Simulation summary

Within hybrid DFT (HSE06), iridium substituting for cadmium (Ir(Cd)) in cadmium stannate (space group Pbam) (1 in 8) (remark: doubtful: it includes the strain energy of another functional's geometry) is found to have a substitutional energy of 3.7 eV.
W substituting for V in A15 V3Pt (space group Pm-3n) (1 in 24) was studied in hybrid DFT (HSE06), where its substitutional energy equals 0.8 eV.
Within r2SCAN+rVV10, silicon substituting for carbon (Si(C)) (5-fold site) in magnesium sesquicarbide (space group C2/m) (1 in 36) is found to have a substitutional energy of 2.5 eV.
Cd substituting for In in Mg5PdIn (space group P4/mmm) (1 in 4) was studied in OFR2 (remark: doubtful: it includes the strain energy of another functional's geometry), where its substitutional energy equals 0.3 eV.
Tellurium substituting for selenium (Te(Se)) (next to 2 Cu and 2 Ge) in orthorhombic copper germanium selenide (space group Imm2) (1 in 15) was studied in DFT (PBEsol) (remark: doubtful: it relaxed to a cell whose proportions differ from the given one's by over 8%), where its substitutional energy equals 0.4 eV.
Aluminum substituting for zinc (Al(Zn)) (site 1 of 2) in La5Zn3 (space group P4/mmm) (1 in 12) was studied in DFT (PBEsol) (remark: doubtful), where its substitutional energy equals -0.1 eV.
Within DFT (r2SCAN), strontium substituting for yttrium (Sr(Y)) in YB2C2 (space group I4/mcm) (1 in 8) (remark: doubtful) is found to have a substitutional energy of 0.9 eV.
Sb substituting for As in Rb2GeAs2 (space group Ibam) (1 in 12) was studied in DFT (PBEsol) (remark: doubtful: it relaxed to a cell whose proportions differ from the given one's by over 8%), where its substitutional energy equals 0.3 eV.
Within optB88-vdW, arsenic substituting for oxygen (As(O)) (site 3 of 3) in La3SnO3 (space group P-1) (1 in 12) (remark: doubtful: it includes the strain energy of another functional's geometry) is found to have a substitutional energy of 4.9 eV.
Within r2SCAN+rVV10, tungsten substituting for cadmium (W(Cd)) in cadmium oxide (space group Fm-3m) (1 in 16) is found to have a substitutional energy of 1.3 eV.
Chlorine substituting for selenium (Cl(Se)) (next to 2 Mo and 1 Sn) in a sheet of SnMoSe4 (1 in 24) was studied in DFT (PBEsol), where its substitutional energy equals -0.8 eV.
Fe substituting for Pt (next to 8 Nb and 4 Pt) in Nb2Pt3 (space group C2/m) (1 in 21) was studied in r2SCAN+rVV10 (remark: doubtful: it includes the strain energy of another functional's geometry), where its substitutional energy equals 2.3 eV.
Within DFT (LDA), Sr substituting for Ba in Ba2CdWO6 (space group I4/m) (1 in 6) (remark: doubtful: it includes the strain energy of another functional's geometry) is found to have a substitutional energy of 0.2 eV.
Iron substituting for nickel (Fe(Ni)) in PtNiCu2 (space group I4/mmm) (1 in 8) was studied in MACE-MPA-0 (machine-learned potential), where its substitutional energy equals 0.0 eV.
Within optB86b-vdW, lutetium substituting for magnesium (Lu(Mg)) in antifluorite magnesium germanide (space group Fm-3m) (1 in 32) (remark: doubtful: it includes the strain energy of another functional's geometry) is found to have a substitutional energy of -0.2 eV.
Lithium substituting for zinc (Li(Zn)) (site 5 of 7) in MgHfZn11 (space group P-1) (1 in 22) was studied in hybrid DFT (HSE06), where its substitutional energy equals -0.2 eV.
Phosphorus substituting for tellurium (P(Te)) in Ga4SnSb2Te (space group I-42m) (1 in 4) was studied in DFT (LDA) (remark: doubtful: it includes the strain energy of another functional's geometry), where its substitutional energy equals 0.3 eV.
Within SevenNet-0 (machine-learned potential), nitrogen substituting for oxygen (N(O)) (3-fold site) in orthorhombic SrCuO2 (1 in 16) is found to have a substitutional energy of 3.4 eV.
Within r2SCAN+rVV10, Se substituting for O (site 3 of 3) in Na2TeO3 (space group P21/c) (1 in 24) is found to have a substitutional energy of 3.1 eV.
Within DFT (r2SCAN), Sn substituting for In in Pd4In3 (space group R-3) (1 in 12) is found to have a substitutional energy of 0.2 eV.
Bi substituting for Te in Mo2ReS5Te (space group Cm) (1 in 4) was studied in PET-OMat-S (machine-learned potential) (remark: doubtful: it includes the strain energy of another functional's geometry), where its substitutional energy equals 0.2 eV.
Within rVV10+SOC, As substituting for Sn in Ti3Sn (space group Pm-3m) (1 in 8) is found to have a substitutional energy of -0.6 eV.
Sn substituting for Ge in clinopyroxene MgGeO3 (space group C2/c) (1 in 8) was studied in DFT (PBEsol), where its substitutional energy equals 1.2 eV.
Gold substituting for silicon (Au(Si)) (4-fold site) in Pt2Si3 (space group P6_3/mmc) (1 in 18) was studied in DFT (r2SCAN), where its substitutional energy equals 1.0 eV.